Relaxed structures from a DFT study of these cases:
- C on Ga's site with added H near the interface of Si3N4 on the polar faces of GaN
- C on Ga's site near the interface of Si3N4 on the polar faces of GaN

They can include metastable forms and reference structures, such as a clean host or a free molecule. Learned potentials proposed many of the starting structures, and made any amorphous part.

A periodic cell (CGa74H21N146Si50, charge -3), relaxed in r2SCAN:
292
Lattice="11.4786 0 0 -0.4415 11.4701 0 -0.2932 -0.2245 23.9293" pbc="T T T"
H 7.231 10.266 0.016
N 10.16 1.206 0.42
N 0.032 6.618 0.519
N 9.17 4.392 0.665
N 1.677 0.402 0.824
N 6.974 1.938 0.774
N 3.826 2.695 0.832
N 0.755 3.547 0.822
N 6.124 4.958 0.764
N 3.047 5.755 0.843
N 2.152 8.835 0.837
N 10.527 9.611 0.785
N 4.291 11.065 0.77
N 8.289 7.34 0.914
N 5.247 8.055 0.897
N 7.404 10.377 1.004
Ga 8.724 2.465 1.254
Ga 9.223 10.95 1.33
Ga 0.389 1.648 1.356
Ga 5.683 3.143 1.416
Ga 10.936 4.855 1.42
Ga 4.733 6.237 1.429
Ga 1.772 7.004 1.374
Ga 10.125 7.813 1.355
Ga 0.824 10.159 1.407
Ga 6.52 0.251 1.457
Ga 3.356 0.877 1.461
Ga 2.572 4.07 1.469
Ga 7.839 5.544 1.463
Ga 3.898 9.317 1.503
Ga 6.983 8.59 1.572
N 0.335 1.697 3.33
N 8.768 2.464 3.264
N 10.945 4.793 3.336
N 10.084 7.813 3.313
N 9.201 10.898 3.307
N 6.509 0.162 3.404
N 3.448 0.916 3.409
N 5.63 3.227 3.369
N 2.552 3.976 3.405
N 7.847 5.525 3.376
N 4.782 6.285 3.392
N 1.67 7.057 3.353
N 3.88 9.333 3.421
N 0.79 10.086 3.376
N 6.977 8.581 3.471
Ga 1.656 0.409 4.015
Ga 10.067 1.198 4.002
Ga 6.99 1.962 3.978
Ga 3.876 2.703 4.041
Ga 0.783 3.465 3.994
Ga 9.179 4.228 3.976
Ga 6.076 4.999 4.029
Ga 2.991 5.779 4.017
Ga -0.077 6.564 4.024
Ga 8.334 7.305 4.036
Ga 10.505 9.604 4.01
Ga 7.439 10.397 4.03
Ga 5.202 8.052 4.073
Ga 2.092 8.822 4.055
Ga 4.319 11.125 4.071
N 6.971 1.946 5.942
N 0.795 3.447 5.935
N 9.163 4.22 5.911
N 1.657 0.398 5.988
N 10.067 1.165 5.97
N 3.87 2.704 5.99
N 6.07 4.998 5.966
N 2.976 5.774 5.98
N -0.098 6.527 5.961
N 8.319 7.302 5.972
N 5.193 8.059 6.003
N 2.09 8.821 6.009
N 10.503 9.581 5.974
N 7.433 10.377 5.979
N 4.311 11.119 6.013
Ga 6.532 0.168 6.618
Ga 3.412 0.926 6.643
Ga 0.349 1.685 6.644
Ga 8.735 2.44 6.595
Ga 5.642 3.208 6.608
Ga 2.539 3.985 6.62
Ga 10.94 4.718 6.554
Ga 7.85 5.508 6.567
Ga 4.743 6.267 6.624
Ga 6.977 8.584 6.595
Ga 3.856 9.33 6.637
Ga 1.644 7.035 6.669
Ga 10.084 7.802 6.66
Ga 0.768 10.096 6.682
Ga 9.2 10.851 6.654
N 10.929 4.651 8.443
N 8.722 2.418 8.547
N 7.833 5.511 8.488
N 6.959 8.599 8.523
N 6.515 0.159 8.577
N 3.402 0.933 8.602
N 0.356 1.668 8.616
N 5.628 3.205 8.56
N 2.537 3.989 8.581
N 4.738 6.264 8.572
N 1.621 7.041 8.625
N 10.092 7.79 8.606
N 3.846 9.327 8.575
N 9.213 10.818 8.634
N 0.758 10.089 8.68
Ga 9.165 4.242 9.102
Ga 10.06 1.158 9.223
Ga 6.959 1.946 9.202
Ga 3.858 2.726 9.23
Ga 0.778 3.47 9.248
Ga 6.094 4.995 9.171
Ga 2.952 5.778 9.226
Ga 8.295 7.302 9.169
Ga 5.205 8.061 9.158
Ga 7.417 10.358 9.206
Ga 4.287 11.115 9.187
Ga 1.659 0.4 9.316
Ga 2.095 8.813 9.281
Ga -0.147 6.431 9.36
Ga 10.503 9.518 9.387
N 9.151 4.319 11.029
N 8.23 7.346 11.015
N 6.092 4.981 11.12
N 5.203 8.061 11.094
N 4.274 11.136 11.133
N 10.038 1.19 11.168
N 6.978 1.965 11.174
N 3.872 2.766 11.195
N 2.939 5.826 11.181
N 2.217 8.909 11.238
N 7.398 10.397 11.17
N 1.691 0.436 11.323
N 0.794 3.497 11.255
Ga 10.958 5.062 11.384
N -0.086 7.529 11.562
N 10.473 9.664 11.636
Ga 6.475 0.168 11.72
Ga 8.772 2.57 11.686
Ga 7.865 5.652 11.668
Ga 4.775 6.267 11.705
Ga 7.001 8.564 11.659
Ga 5.656 3.233 11.78
Ga 3.978 9.338 11.783
Ga 3.479 0.988 11.859
Ga 0.305 1.725 11.885
Ga 2.548 4.052 11.921
Ga 1.744 7.157 11.91
Ga 9.053 10.988 11.966
Ga 0.982 10.137 12.079
C 10.599 8.32 12.185
H 0.141 1.522 13.426
N 8.959 3 13.537
N 10.843 5.288 13.456
N 10.124 8.009 13.508
N 6.098 -0.036 13.551
H 4.015 1.252 13.563
N 8.18 5.88 13.595
N 5.028 6.148 13.609
N 7.001 8.353 13.584
N 5.605 3.211 13.84
N 2.98 4.286 13.793
H 0.06 4.611 13.783
N 1.528 7.121 13.835
N 4.111 8.722 13.795
N 9.005 0.039 13.97
Si 9.22 4.639 13.998
Si 8.459 7.531 14.026
N 1.62 9.821 14.012
H 6.579 3.426 14.073
Si -0.128 6.865 14.2
Si 5.541 7.644 14.194
H 4.334 9.665 14.152
Si 4.589 4.676 14.333
H 0.454 2.703 14.392
Si 5.465 1.321 14.488
Si 2.461 8.364 14.536
H 9.308 11.017 14.507
Si 6.937 11.234 14.635
Si 8.799 1.774 14.705
N 0.571 3.431 15.107
N 7.208 1.425 15.248
Si 2.199 3.916 15.247
Si 0.927 10.619 15.273
N 1.532 0.829 15.505
N 9.26 4.395 15.674
N 10.698 10.658 15.679
N 3.382 2.738 15.847
N 8.547 7.948 15.768
N 4.639 0.425 15.932
N 10.094 1.871 15.896
N 5.746 7.662 15.915
N 6.601 10.206 15.935
N -0.366 6.82 15.958
Si 10.635 3.494 16.115
N 4.728 4.84 16.077
N 2.852 8.057 16.221
Si -0.104 0.831 16.257
Si 3.033 1.178 16.291
H 9.108 5.188 16.281
N 1.977 5.261 16.392
Si 7.092 8.622 16.401
Si 9.838 7.621 16.849
Si 4.434 7.936 16.927
N 1.327 10.06 16.922
Si 5.28 10.873 16.926
H 6.408 2.037 17.014
Si 4.559 3.346 16.962
Si 0.516 5.772 17.112
Si 3.474 5.399 17.192
Si -0.333 10.228 17.302
N 11.082 4.228 17.572
Si 2.551 9.181 17.615
N 4.296 9.575 17.576
N 5.714 2.358 17.699
H 6.828 6.055 17.797
N 2.596 1.365 17.932
N 10.337 8.932 17.924
N -0.135 0.345 17.987
N 9.412 6.463 18.038
N 4.108 6.689 18.103
N 7.139 8.773 18.128
N 6.885 0.133 18.171
N 3.523 4.006 18.188
H 2.046 0.629 18.347
H 8.76 2.146 18.602
N 0.62 6.759 18.554
Si 7.946 6.004 18.751
Si 2.689 2.745 18.928
Si 7.399 10.367 18.866
Si 10.072 3.896 19.01
Si 5.94 1.285 19.135
N 9.647 2.217 19.094
N 8.364 4.44 19.299
Si 10.58 6.523 19.333
N 2.127 8.846 19.334
Si 10.377 0.703 19.402
N 9.002 10.68 19.486
Si 10.128 9.302 19.628
Si 6.525 8.13 19.694
Si 4.296 6.275 19.82
N 4.996 -0.052 19.938
N 1.305 3.033 19.942
Si 1.616 7.265 19.923
N 10.937 4.986 20.037
N 3.817 2.309 20.123
N 5.438 4.903 20.162
N 7.515 6.858 20.212
N 6.415 2.488 20.348
N 2.577 5.86 20.253
N 9.909 7.772 20.289
N 4.92 7.924 20.262
N 6.655 9.756 20.295
Si 7.125 4.059 20.416
N 2.159 0.317 20.495
Si 1.124 4.651 20.598
N -0.012 9.889 20.586
Si 1.734 10.062 20.578
Si 3.791 0.744 20.787
Si 4.91 3.368 20.754
Si 4.798 9.742 20.788
Si 1.141 1.599 21.033
N 11.003 0.941 21.098
H -0.371 10.711 21.092
Si 8.708 7.364 21.45
N 0.713 7.356 21.533
H 0.175 8.222 21.503
N 3.154 9.873 21.659
Si 7.271 10.095 21.903
N 8.371 0.281 22.119
N 7.367 4.307 22.155
N 0.769 4.817 22.3
N 9.552 6.018 22.333
N 8.212 8.74 22.288
N 4.525 3.626 22.409
N 5.54 10.148 22.384
H 7.579 0.814 22.502
N 4.087 0.931 22.463
Si 9.824 1.238 22.501
N 1.683 2.297 22.516
N 10.124 3.024 22.499
H 5.497 6.103 22.564
Si -0.158 6.232 22.642
Si 8.971 4.386 22.829
Si 3.43 2.394 23.045
Si 0.379 3.339 23.034
Si 5.791 4.708 22.952
Si 4.057 10.817 22.957
H 1.91 8.613 23.744
H 10.177 9.38 23.692
H 7.938 7.265 23.834
H 4.99 7.88 23.807

A periodic cell (CGa74H21N146Si50, charge -2, net moment 1 μB), relaxed in r2SCAN:
292
Lattice="11.4786 0 0 -0.4415 11.4701 0 -0.2932 -0.2245 23.9293" pbc="T T T"
H 7.23 10.305 0.01
N 10.161 1.225 0.427
N 0.032 6.63 0.526
N 9.178 4.404 0.672
N 1.677 0.427 0.83
N 6.984 1.961 0.781
N 3.831 2.71 0.834
N 0.757 3.563 0.829
N 6.128 4.975 0.762
N 2.155 8.854 0.832
N 10.53 9.631 0.78
N 4.298 11.082 0.769
N 3.048 5.771 0.852
N 8.294 7.354 0.915
N 5.251 8.072 0.888
N 7.408 10.4 0.998
Ga 8.729 2.491 1.258
Ga 9.225 10.97 1.32
Ga 0.393 1.673 1.366
Ga 5.686 3.163 1.416
Ga 10.942 4.872 1.422
Ga 4.739 6.255 1.422
Ga 1.775 7.024 1.373
Ga 10.128 7.834 1.351
Ga 0.829 10.181 1.398
Ga 6.524 0.273 1.455
Ga 3.361 0.895 1.458
Ga 2.574 4.084 1.474
Ga 7.843 5.557 1.463
Ga 3.904 9.334 1.496
Ga 6.986 8.611 1.556
N 0.34 1.737 3.341
N 8.779 2.501 3.27
N 10.951 4.827 3.341
N 10.089 7.841 3.309
N 9.204 10.934 3.295
N 6.515 0.194 3.401
N 3.454 0.943 3.406
N 5.635 3.252 3.369
N 2.551 4 3.414
N 7.857 5.542 3.379
N 4.791 6.31 3.386
N 1.674 7.085 3.353
N 3.887 9.361 3.413
N 0.797 10.119 3.367
N 6.981 8.61 3.456
Ga 1.661 0.445 4.009
Ga 10.073 1.231 4.004
Ga 6.998 1.993 3.976
Ga 3.881 2.729 4.04
Ga 0.781 3.506 4.019
Ga 9.197 4.261 3.997
Ga 6.082 5.023 4.026
Ga 3 5.805 4.008
Ga -0.071 6.596 4.027
Ga 8.331 7.33 4.019
Ga 2.099 8.856 4.041
Ga 10.511 9.641 3.988
Ga 7.442 10.424 4.016
Ga 5.208 8.079 4.061
Ga 4.326 11.154 4.065
N 6.987 1.984 5.943
N 9.2 4.266 5.95
N 10.504 9.635 5.947
N 1.659 0.449 5.982
N 10.072 1.21 5.97
N 3.873 2.736 5.989
N 0.779 3.513 5.979
N 6.08 5.024 5.963
N 2.985 5.807 5.974
N -0.093 6.58 5.973
N 8.309 7.332 5.953
N 5.195 8.09 5.99
N 2.098 8.867 5.994
N 7.436 10.41 5.965
N 4.319 11.156 6.006
Ga 6.54 0.203 6.612
Ga 3.418 0.958 6.641
Ga 8.747 2.482 6.608
Ga 5.647 3.236 6.607
Ga 2.548 4.019 6.622
Ga 10.955 4.801 6.635
Ga 7.855 5.538 6.568
Ga 4.756 6.297 6.611
Ga 1.668 7.083 6.641
Ga 10.064 7.865 6.607
Ga 6.975 8.619 6.579
Ga 3.867 9.367 6.624
Ga 9.199 10.896 6.638
Ga 0.351 1.731 6.651
Ga 0.773 10.143 6.659
N 7.838 5.53 8.489
N 10.034 7.885 8.545
N 6.952 8.629 8.506
N 6.525 0.19 8.573
N 3.406 0.957 8.601
N 0.358 1.739 8.63
N 8.745 2.478 8.566
N 5.631 3.223 8.559
N 2.544 4.017 8.583
N 10.964 4.836 8.614
N 4.748 6.287 8.557
N 1.647 7.093 8.606
N 3.859 9.36 8.563
N 0.762 10.136 8.648
N 9.209 10.875 8.614
Ga 9.17 4.294 9.146
Ga 5.205 8.082 9.15
Ga 10.068 1.196 9.232
Ga 6.971 1.973 9.204
Ga 3.863 2.743 9.233
Ga 6.094 5.009 9.169
Ga 2.974 5.801 9.213
Ga -0.147 6.672 9.241
Ga 8.264 7.326 9.154
Ga 7.422 10.381 9.194
Ga 4.297 11.142 9.186
Ga 1.661 0.44 9.317
Ga 0.794 3.532 9.276
Ga 2.111 8.872 9.257
Ga 10.499 9.584 9.349
N 8.17 7.301 10.993
N 9.174 4.327 11.072
N 6.085 4.952 11.117
N 5.188 8.053 11.082
N 4.266 11.11 11.133
N 10.059 1.158 11.182
N 6.983 1.953 11.176
N 3.857 2.751 11.2
N 2.965 5.807 11.16
N 2.163 8.861 11.215
N 7.419 10.375 11.158
N 1.679 0.433 11.331
N 0.772 3.599 11.273
N -0.203 6.938 11.264
N 10.601 9.384 11.49
Ga 6.485 0.141 11.715
Ga 8.774 2.535 11.713
Ga 10.891 4.982 11.66
Ga 7.828 5.623 11.691
Ga 4.779 6.256 11.698
Ga 6.984 8.552 11.651
Ga 5.646 3.208 11.784
Ga 1.697 7.099 11.84
Ga 3.939 9.303 11.772
Ga 3.477 0.966 11.863
Ga 0.313 1.742 11.885
Ga 2.569 4.063 11.938
Ga 9.127 10.878 11.925
C 10.494 8 11.969
Ga 0.945 10.09 12.081
H 0.165 1.608 13.429
N 10.131 7.821 13.366
N 6.099 -0.054 13.543
H 3.988 1.206 13.536
N 8.948 2.962 13.566
N 10.817 5.211 13.603
N 8.129 5.811 13.619
N 5.022 6.112 13.601
N 7.001 8.308 13.566
N 2.964 4.272 13.809
N 1.483 7.113 13.767
N 4.101 8.683 13.774
N 5.586 3.164 13.851
N 9.011 0.002 13.985
H 0.007 4.528 13.984
Si 8.457 7.47 13.994
N 1.626 9.797 14.01
H 6.56 3.381 14.083
Si 9.158 4.587 14.081
H 4.317 9.625 14.138
Si -0.138 6.832 14.228
Si 5.538 7.61 14.185
Si 4.578 4.651 14.342
H 0.452 2.667 14.44
Si 5.48 1.295 14.495
Si 2.447 8.33 14.511
H 9.307 10.976 14.527
Si 6.94 11.2 14.626
Si 8.803 1.722 14.724
N 0.567 3.391 15.162
N 7.204 1.389 15.252
Si 2.193 3.893 15.269
Si 0.934 10.592 15.274
N 1.535 0.804 15.503
N 9.214 4.337 15.749
N 8.567 7.938 15.734
N 10.706 10.63 15.684
N 4.639 0.413 15.919
N 10.091 1.833 15.916
N 3.382 2.721 15.852
N 5.752 7.634 15.904
N 6.595 10.176 15.923
N -0.361 6.811 15.974
N 4.725 4.823 16.081
Si 10.62 3.455 16.163
N 2.851 8.025 16.197
Si -0.097 0.803 16.265
Si 3.032 1.16 16.292
H 9.082 5.136 16.356
N 1.972 5.248 16.398
Si 7.1 8.598 16.384
Si 9.835 7.611 16.85
Si 4.435 7.913 16.909
N 1.334 10.036 16.922
Si 5.282 10.852 16.915
H 6.408 2.021 17.015
Si 4.557 3.33 16.969
Si 0.516 5.755 17.13
Si 3.472 5.386 17.195
Si -0.323 10.205 17.309
N 11.082 4.217 17.598
Si 2.554 9.151 17.61
N 4.294 9.552 17.556
N 5.713 2.342 17.7
H 6.825 6.035 17.805
N 2.597 1.351 17.935
N 10.335 8.917 17.928
N -0.126 0.323 17.997
N 9.407 6.453 18.039
N 4.106 6.679 18.1
N 7.148 8.754 18.117
N 6.881 0.114 18.162
N 3.519 3.994 18.192
H 2.052 0.613 18.353
H 8.764 2.136 18.62
N 0.62 6.749 18.565
Si 7.944 5.991 18.759
Si 2.684 2.732 18.932
Si 7.402 10.352 18.856
Si 10.074 3.885 19.036
Si 5.944 1.27 19.133
N 9.655 2.205 19.107
N 8.368 4.429 19.312
Si 10.576 6.515 19.336
N 2.131 8.835 19.336
Si 10.381 0.687 19.41
N 9.002 10.669 19.489
Si 10.128 9.291 19.63
Si 6.526 8.12 19.688
Si 4.297 6.269 19.82
N 4.995 -0.06 19.936
Si 1.616 7.259 19.933
N 1.3 3.025 19.95
N 3.812 2.304 20.128
N 10.936 4.984 20.053
N 5.441 4.895 20.161
N 7.515 6.851 20.216
N 6.414 2.476 20.349
N 2.578 5.853 20.259
N 9.909 7.764 20.293
N 4.92 7.918 20.258
N 6.657 9.747 20.288
Si 7.125 4.046 20.421
N 2.157 0.312 20.504
Si 1.127 4.648 20.604
N -0.01 9.882 20.584
Si 1.737 10.056 20.577
Si 3.791 0.739 20.788
Si 4.909 3.361 20.753
Si 4.8 9.735 20.786
Si 1.141 1.594 21.045
N 11.003 0.932 21.117
H -0.37 10.699 21.096
N 0.714 7.358 21.545
Si 8.707 7.36 21.451
H 0.177 8.224 21.508
N 3.158 9.871 21.661
Si 7.274 10.089 21.897
N 8.374 0.278 22.124
N 7.37 4.302 22.159
N 0.775 4.822 22.308
N 9.553 6.019 22.342
N 8.215 8.738 22.29
N 4.528 3.629 22.409
N 5.545 10.147 22.381
H 7.578 0.809 22.501
N 4.09 0.933 22.465
Si 9.817 1.248 22.501
N 1.684 2.299 22.525
N 10.127 3.029 22.504
H 5.503 6.109 22.556
Si -0.157 6.234 22.645
Si 8.974 4.39 22.832
Si 5.794 4.714 22.947
Si 3.434 2.399 23.045
Si 0.383 3.345 23.039
Si 4.064 10.821 22.954
H 1.915 8.628 23.739
H 10.176 9.395 23.687
H 7.947 7.275 23.833
H 4.99 7.897 23.798

A periodic cell (CGa74H21N146Si50, charge -1), relaxed in r2SCAN:
292
Lattice="11.4786 0 0 -0.4415 11.4701 0 -0.2932 -0.2245 23.9293" pbc="T T T"
H 7.236 10.272 0.02
N 10.154 1.214 0.439
N 0.025 6.613 0.539
N 9.173 4.391 0.68
N 1.676 0.405 0.834
N 6.981 1.942 0.789
N 3.832 2.696 0.84
N 0.757 3.548 0.832
N 6.123 4.963 0.768
N 2.153 8.836 0.84
N 10.529 9.615 0.789
N 4.294 11.07 0.777
N 3.045 5.758 0.853
N 8.292 7.34 0.921
N 5.25 8.06 0.903
N 7.408 10.381 1.009
Ga 8.726 2.474 1.25
Ga 9.223 10.949 1.327
Ga 0.395 1.654 1.36
Ga 5.684 3.149 1.413
Ga 10.941 4.853 1.419
Ga 4.734 6.241 1.426
Ga 1.773 7.007 1.377
Ga 10.123 7.819 1.356
Ga 0.828 10.161 1.406
Ga 6.52 0.25 1.454
Ga 3.359 0.88 1.459
Ga 2.577 4.07 1.471
Ga 7.835 5.545 1.462
Ga 3.9 9.32 1.504
Ga 6.986 8.593 1.57
N 0.337 1.699 3.333
N 8.778 2.461 3.26
N 10.948 4.797 3.333
N 10.086 7.813 3.312
N 9.204 10.899 3.304
N 6.512 0.162 3.403
N 3.45 0.916 3.409
N 5.635 3.227 3.368
N 2.556 3.977 3.406
N 7.85 5.522 3.375
N 4.786 6.287 3.391
N 1.671 7.059 3.356
N 3.881 9.333 3.422
N 0.793 10.087 3.376
N 6.981 8.582 3.47
Ga 1.659 0.41 4.013
Ga 10.073 1.196 4.005
Ga 6.992 1.962 3.969
Ga 3.879 2.703 4.038
Ga 0.788 3.468 3.992
Ga 9.182 4.228 3.97
Ga 6.076 5 4.026
Ga 2.995 5.78 4.013
Ga -0.074 6.567 4.027
Ga 8.334 7.303 4.033
Ga 10.51 9.605 4.006
Ga 7.439 10.396 4.024
Ga 5.205 8.052 4.071
Ga 2.094 8.824 4.056
Ga 4.321 11.125 4.069
N 6.975 1.945 5.932
N 0.794 3.447 5.929
N 9.165 4.217 5.9
N 1.656 0.397 5.984
N 10.067 1.163 5.967
N 3.87 2.702 5.984
N 6.071 4.996 5.959
N 2.975 5.775 5.973
N -0.1 6.526 5.958
N 8.319 7.302 5.964
N 5.193 8.058 5.998
N 2.087 8.823 6.007
N 10.501 9.581 5.966
N 7.435 10.377 5.97
N 4.312 11.118 6.008
Ga 6.533 0.167 6.612
Ga 3.413 0.924 6.639
Ga 0.351 1.686 6.642
Ga 8.736 2.441 6.592
Ga 5.643 3.206 6.602
Ga 2.54 3.985 6.615
Ga 10.94 4.717 6.555
Ga 7.85 5.506 6.561
Ga 4.744 6.264 6.621
Ga 6.977 8.584 6.59
Ga 3.858 9.328 6.635
Ga 1.645 7.034 6.668
Ga 10.083 7.801 6.659
Ga 0.766 10.095 6.68
Ga 9.2 10.847 6.655
N 10.93 4.647 8.441
N 8.723 2.414 8.537
N 5.629 3.199 8.549
N 7.834 5.505 8.477
N 6.958 8.597 8.514
N 6.516 0.155 8.566
N 3.404 0.927 8.591
N 0.359 1.662 8.607
N 2.536 3.985 8.568
N 4.739 6.257 8.564
N 1.621 7.038 8.617
N 10.09 7.786 8.6
N 3.847 9.323 8.568
N 9.213 10.815 8.628
N 0.754 10.084 8.67
Ga 9.166 4.24 9.101
Ga 10.06 1.157 9.218
Ga 6.96 1.942 9.195
Ga 3.856 2.721 9.222
Ga 0.779 3.468 9.246
Ga 6.095 4.987 9.168
Ga 2.952 5.774 9.222
Ga 8.292 7.296 9.163
Ga 5.204 8.054 9.153
Ga 7.415 10.355 9.205
Ga 4.287 11.109 9.186
Ga 1.664 0.394 9.311
Ga 2.095 8.808 9.277
Ga -0.147 6.431 9.364
Ga 10.501 9.51 9.389
N 9.149 4.314 11.022
N 8.225 7.34 11.005
N 6.089 4.967 11.118
N 5.202 8.052 11.084
N 4.272 11.129 11.123
N 10.038 1.187 11.159
N 6.976 1.961 11.162
N 3.864 2.758 11.175
N 0.797 3.487 11.244
N 2.94 5.821 11.173
N 2.216 8.903 11.229
N 7.388 10.396 11.166
N 1.689 0.421 11.298
Ga 10.957 5.05 11.39
N -0.084 7.525 11.536
N 10.469 9.658 11.604
Ga 6.465 0.171 11.717
Ga 8.771 2.567 11.684
Ga 7.864 5.647 11.667
Ga 4.775 6.258 11.704
Ga 6.998 8.558 11.653
Ga 5.642 3.214 11.762
Ga 3.978 9.329 11.775
Ga 3.47 0.979 11.869
Ga 0.311 1.714 11.878
Ga 2.55 4.048 11.916
Ga 1.745 7.151 11.907
Ga 9.051 10.986 11.955
Ga 0.983 10.129 12.071
C 10.601 8.314 12.165
H 0.165 1.491 13.416
H 3.77 1.138 13.455
N 8.959 2.996 13.533
N 10.842 5.287 13.45
N 10.126 8.01 13.487
N 6.103 0.027 13.558
N 8.18 5.88 13.589
N 5.04 6.131 13.605
N 6.999 8.357 13.576
N 2.975 4.29 13.787
H 0.058 4.611 13.787
N 1.524 7.122 13.826
N 4.11 8.719 13.781
N 5.584 3.154 13.863
N 9.02 0.031 13.956
Si 9.22 4.639 13.997
Si 8.459 7.533 14.02
N 1.609 9.825 14
H 6.563 3.393 14.062
Si -0.13 6.866 14.198
Si 5.541 7.637 14.191
H 4.333 9.657 14.151
Si 4.575 4.673 14.344
H 0.458 2.703 14.398
Si 2.456 8.368 14.528
H 9.322 11.008 14.5
Si 5.592 1.362 14.57
Si 6.959 11.218 14.625
Si 8.835 1.771 14.704
N 0.568 3.44 15.102
Si 2.192 3.926 15.246
N 7.257 1.418 15.28
Si 0.922 10.623 15.27
N 1.535 0.832 15.511
N 9.26 4.394 15.672
N 10.695 10.666 15.683
N 3.38 2.755 15.848
N 8.547 7.951 15.761
N 4.666 0.472 15.914
N 10.109 1.874 15.899
N 5.744 7.665 15.91
N 6.606 10.206 15.927
N -0.368 6.825 15.955
Si 10.639 3.501 16.119
N 4.726 4.848 16.082
N 2.85 8.062 16.212
Si -0.094 0.834 16.273
Si 3.035 1.195 16.283
H 9.096 5.183 16.28
N 1.973 5.271 16.389
Si 7.092 8.62 16.401
Si 9.834 7.623 16.849
Si 4.431 7.945 16.921
N 1.322 10.057 16.915
Si 5.291 10.884 16.922
Si 4.553 3.357 16.976
H 6.433 2.075 17.056
Si 0.514 5.779 17.115
Si 3.467 5.41 17.195
Si -0.336 10.226 17.304
N 11.083 4.233 17.578
Si 2.547 9.185 17.612
N 4.29 9.594 17.556
N 5.71 2.376 17.718
H 6.822 6.056 17.805
N 2.61 1.366 17.931
N 10.331 8.933 17.926
N -0.13 0.343 18.001
N 9.408 6.464 18.038
N 4.103 6.701 18.104
N 7.135 8.778 18.127
N 6.881 0.139 18.173
N 3.511 4.017 18.196
H 2.065 0.624 18.343
H 8.759 2.146 18.634
N 0.617 6.765 18.56
Si 7.943 6.004 18.754
Si 2.686 2.746 18.934
Si 7.397 10.371 18.868
Si 10.074 3.898 19.018
Si 5.936 1.287 19.147
N 9.654 2.219 19.112
N 8.365 4.441 19.308
Si 10.575 6.524 19.333
N 2.128 8.852 19.338
Si 10.376 0.699 19.414
N 9 10.681 19.496
Si 10.127 9.301 19.631
Si 6.523 8.133 19.694
Si 4.293 6.281 19.822
N 4.995 -0.053 19.948
Si 1.612 7.271 19.929
N 1.303 3.031 19.956
N 10.936 4.99 20.045
N 3.817 2.311 20.128
N 5.437 4.907 20.172
N 7.514 6.861 20.217
N 2.573 5.866 20.261
N 9.909 7.772 20.295
N 4.918 7.93 20.264
N 6.656 9.759 20.299
N 6.415 2.488 20.363
Si 7.124 4.06 20.422
N 2.156 0.32 20.504
Si 1.124 4.656 20.601
N -0.013 9.889 20.592
Si 1.733 10.064 20.583
Si 3.79 0.747 20.793
Si 4.909 3.371 20.76
Si 4.797 9.741 20.793
Si 1.141 1.599 21.047
N 10.999 0.939 21.13
H -0.374 10.704 21.105
Si 8.705 7.367 21.451
H 0.167 8.227 21.517
N 0.708 7.364 21.555
N 3.153 9.874 21.67
Si 7.271 10.091 21.906
N 8.371 0.281 22.135
N 7.367 4.31 22.166
N 0.77 4.822 22.31
N 9.551 6.021 22.349
N 8.215 8.74 22.302
N 4.523 3.631 22.417
N 5.543 10.146 22.395
H 7.572 0.814 22.501
N 4.087 0.933 22.472
Si 9.809 1.252 22.5
N 1.682 2.297 22.532
N 10.123 3.027 22.517
H 5.496 6.116 22.575
Si -0.161 6.232 22.645
Si 8.97 4.391 22.835
Si 3.433 2.396 23.049
Si 0.384 3.344 23.04
Si 5.789 4.716 22.95
Si 4.058 10.818 22.957
H 1.913 8.613 23.747
H 10.17 9.378 23.697
H 7.946 7.268 23.84
H 4.992 7.886 23.813
